At the r2SCAN level, Nb₃V₃Ru₂ (Amm2, No. 38) ((1,1) superlattice) shows a mean interatomic distance between vanadium and its 8 nearest neighbouring atoms of 2.693 Å.